Computed values

Compound & Space group & Theory & First bright exciton energy with spin-orbit correction [eV] \\
\hline
Sc4In2O9 & P-3c1 & derived from HSE06, and from the Bethe-Salpeter equation (on r²SCAN's bands, from G0W0's gap), with any spin-orbit correction & 5.63 \\
Hf3 O8 Ti1 & I-42m, #121 & derived from HSE06, and from the Bethe-Salpeter equation (on r²SCAN's bands, from G0W0's gap), with any spin-orbit correction & 4.92 \\